| crystal | symmetry | system | theory | remark | result | experimental value |
|---|---|---|---|---|---|---|
| KYF₄ (potassium yttrium fluoride) | R3̄m, no. 166 | +1.5% shear, axes [0001] and [11̄00] | DFT (PBE) | - | energy difference ΔE with respect to the unstrained lattice 0.291 meV/atom; tangential stress 0.375 GPa | - |
| BaPbZrHfO₆ | P4mm, no. 99 | pressure: 5 GPa | DFT (PBEsol) | - | electron effective mass m* 0.48 m0 | - |
| Ta2Sn | P63/mmc | on the lattice of Ta2Ga | SCAN | - | mean density of states in a window of roughly ±0.2 eV centred on E_F 0.655 states/eV per atom | - |
| LaB₆ (lanthanum boride) | Pm3̄m, no. 221 | same cell size and shape as CaB₆ | DFT (PBE) | without LO-TO splitting | highest-frequency Γ mode without LO–TO splitting 1265 cm-1 | unstrained LaB6 (Pm-3m): highest zone-centre phonon = 1242 cm⁻¹ (A1g mode, Raman) |